First-principles data

orthorhombic BaVN$_2$ (space group Cmce) was studied in r²SCAN+rVV10, where its magnetization M equals 0.00 Bohr magnetons per atom.
Th5Pd2 (space group C2/c) was studied in r2SCAN, where its magnetization M equals 0.00 Bohr magnetons per atom.
orthorhombic Mg$_3$In$_5$ (space group Cmmm) was studied in r2SCAN, where its magnetization M equals 0.00 Bohr magnetons per atom.
Within r²SCAN+rVV10, Ag2HgGeTeSe3 (space group P1) is found to have a magnetization M of 0.00 Bohr magnetons per atom.
rhombohedral KAsO$_2$NH (space group R$\bar{3}$) was studied in r2SCAN, where its magnetization M equals 0.00 Bohr magnetons per atom.
BiTeSe (space group C2/m) was studied in r²SCAN+D4, where its magnetization M equals 0.00 Bohr magnetons per atom.
rhombohedral Sc$_4$C$_2$As (space group R$\bar{3}$m) was studied in r2SCAN (remark: the magnetic order is undecided), where its magnetization M equals 0.08 Bohr magnetons per atom.
Within r2SCAN, YNi4Zn8 (space group I4/mmm) is found to have a magnetization M of 0.00 Bohr magnetons per atom.
tetragonal Cd$_5$SeS$_4$ (space group I$\bar{4}$m2) was studied in r²SCAN+rVV10, where its magnetization M equals 0.00 Bohr magnetons per atom.
Within HSE06, orthorhombic Ti$_3$O$_3$N$_2$ (space group Cmcm) is found to have a magnetization M of 0.00 Bohr magnetons per atom.
güggenite (Cu$_2$MgO$_3$) was studied in r²SCAN+U, where its magnetization M equals 0.00 Bohr magnetons per atom.
Within HSE06, tetragonal BaNd$_2$S$_4$ (space group I$\bar{4}$2d) (remark: 4f moments left out) is found to have a magnetization M of 0.00 Bohr magnetons per atom.
Within r²SCAN+rVV10, trigonal Mg$_2$Ga$_2$Te$_5$ (space group P$\bar{3}$m1) is found to have a magnetization M of 0.00 Bohr magnetons per atom.
Gd5MgAl4 (space group P4/mmm) was studied in r2SCAN, where its magnetization M equals 0.00 Bohr magnetons per atom.
Within r²SCAN+rVV10, K6HgCl8 (space group Fm-3m) is found to have a magnetization M of 0.00 Bohr magnetons per atom.
Mg2TeI2 (space group R-3m) was studied in r²SCAN+rVV10, where its magnetization M equals 0.00 Bohr magnetons per atom.
Within r²SCAN0, triclinic Sr$_{16}$Si$_7$O$_{29}$(NO$_3$) (space group P1) (remark: the magnetic order is undecided) is found to have a magnetization M of 0.02 Bohr magnetons per atom.
Within optB86b-vdW, rhombohedral Sr$_2$Pt (space group R$\bar{3}$m) is found to have a magnetization M of 0.00 Bohr magnetons per atom.
tetragonal LaSnO (space group P4/nmm) was studied in HSE06+D3, where its magnetization M equals 0.00 Bohr magnetons per atom.
Cs2AgHg2Br8 (space group C2/m) was studied in r²SCAN+rVV10, where its magnetization M equals 0.00 Bohr magnetons per atom.
tetragonal Hf$_7$Zr$_8$ReO$_{32}$ (space group I$\bar{4}$2m) was studied in r2SCAN (remark: the magnetic order is undecided), where its magnetization M equals 0.02 Bohr magnetons per atom.
Within r2SCAN, Li₂MgFeSi₅O₁₃ (space group P-1) (remark: the magnetic order is undecided) is found to have a magnetization M of 0.00 Bohr magnetons per atom.
Within r2SCAN, orthorhombic La$_2$Rh$_4$Bi$_3$ (space group Cmce) is found to have a magnetization M of 0.00 Bohr magnetons per atom.
Ca7VMo8O32 (space group P1) was studied in r²SCANh (remark: the magnetic order is undecided), where its magnetization M equals 0.06 Bohr magnetons per atom.